Compound	Space group	Case	Method	Remark	ΔE<sub>f</sub> [eV per atom]	lab value
Ti<sub>2</sub>PtCuAl<sub>2</sub>	P-6m2	-	DFT-r2SCAN	-	-0.64	-
Zr<sub>2</sub>Pt<sub>3</sub>Se<sub>10</sub>	C2/m	2D sheet, 1 layer	HSE06+D3(BJ)	doubtful: it includes the strain energy of another functional's geometry	-0.69	-
ordered GaSe<sub>0.75</sub>S<sub>0.25</sub>	Cm	2D sheet, 1 layer	r2SCAN+D3(BJ)	-	-0.66	-
LaIr<sub>2</sub>B<sub>2</sub>C	I4/mmm	-	DFT-r2SCAN	-	-0.66	-
Ba<sub>2</sub>NiO<sub>4</sub>	I4/mmm	-	DFT-HSE06	doubtful: it includes the strain energy of another functional's geometry	-1.84	-
NbSn<sub>2</sub>	I4/mcm	-	PET-OMat-S (machine-learned potential)	-	-0.14	-
V2TiMoS8	Pmm2	-	rVV10	-	-1.03	-
Hf3PdCu2Zn3	P-62m	-	DFT-PBEsol	-	-0.33	-
Cu<sub>2</sub>O	Cmcm	-	DFT-r2SCAN	-	-0.39	Cu2O (cuprite, Pn-3m): formation enthalpy = -40.3 kcal/mol (298 K)
Sb<sub>3</sub>AsS<sub>6</sub>	Pmc2<sub>1</sub>	-	r2SCAN+D3(BJ)	-	-0.33	-
Mg<sub>2</sub>Al<sub>2</sub>S<sub>2</sub>Se<sub>3</sub>	P-3m1	-	PET-OMat-S+D3(BJ) (machine-learned potential)	-	-1.17	-
TaSn<sub>2</sub>	P6<sub>4</sub>22	-	DFT-PBEsol	-	0.01	-